Calculated properties

formula  space group  case  theory  result
triclinic UI₂Br₄  P1̄  -  r2SCAN+rVV10 shifted to the HSE06 gap  direct absorption at 589 nm 6.2 per μm
monoclinic LiCrP₂O₇  P2₁  -  r2SCAN+U  rms displacement at 298 K (Li, a) 0.126 Å; rms displacement at 298 K (Li, b) 0.109 Å; rms displacement at 298 K (Li, c) 0.120 Å; rms displacement at 298 K (Cr, a) 0.061 Å; rms displacement at 298 K (Cr, b) 0.061 Å; rms displacement at 298 K (Cr, c) 0.064 Å
tetragonal Ca₅Au₂Bi intermetallic  I4/mcm  -  r²SCAN  field gradient Vzz (Au) -10.4 ×10²¹ V/m²; field gradient's asymmetry (Au) 0.13; quadrupole coupling size (Au) 137 MHz; highest NQR line (Au) 68.8 MHz; field gradient Vzz (Bi) 0.84 ×10²¹ V/m²
triclinic calcium molybdenum nitride Ca₅Mo₂N₇  P1̄  mobile electrons  HSE06+SOC  highest power factor over relaxation time (600 K) 17 ×10¹⁰ W/(m K² s); highest power factor over relaxation time (900 K) 21 ×10¹⁰ W/(m K² s)